Calculated properties

Calculations on Ba2K2Te2O9 (P-3m1) with DFT-HSE06 yield a V/N of 15 Å³ per atom.

With DFT-PBE, we obtain for Co2CaP2 (I4/mmm) (no spin) a V/N of 15 Å³ per atom.

Calculations on Ru3Co3Gd2B4 (P6/mmm) with DFT-r2SCAN yield a density ρ of 9.65 g/cm3, an energy relative to the most stable decomposition products of 84 meV atom⁻¹, a cohesive energy (E_coh) of 5.87 eV atom⁻¹ and a density of states at the Fermi level of 0.37 per eV per atom.

Calculations on CoReTa2 (Fm-3m) with DFT-r2SCAN yield a density ρ of 16.25 g/cm3, an energy relative to the most stable decomposition products of 41 meV atom⁻¹, a cohesive energy (E_coh) of 7.36 eV atom⁻¹ and a density of states at the Fermi level of 0.33 per eV per atom.

Calculations on OsNi2Re2 (Ama2) with DFT-r2SCAN yield a shear elastic modulus of 141 GPa and an E of 371 GPa.

With DFT-r2SCAN, we obtain for CoCuSr2O4 (P42/mcm) a density ρ of 5.48 g/cm3, an energy relative to the most stable decomposition products of 100 meV atom⁻¹ and a cohesive energy (E_coh) of 4.92 eV atom⁻¹.

Calculations on Li3Ga2H12B (C2) with DFT-r2SCAN yield an enthalpy of formation of -0.2 eV atom⁻¹.

Calculations on rubidium hexaiodopalladate (Rb2PdI6) (Fm-3m) with DFT-PBE yield an enthalpy of formation of -0.8 eV atom⁻¹.